First-principles data

When Ge(100)-(2×1):H (one H on each dimer atom) after adsorbing 4.7 HCl per nm² (1.28 nm² surface cell) is calculated with r2SCAN+rVV10 (remark: a rebuilt layer, which a real surface needn't reach; from a provisional projection), the mean ICOHP of the intact back bonds to Ge before the modification (surface Ge bonded to 1 Cl of the added atoms) is -5.11 eV and the mean ICOHP of the intact back bonds to Ge after the modification (surface Ge bonded to 1 Cl of the added atoms) is -5.13 eV.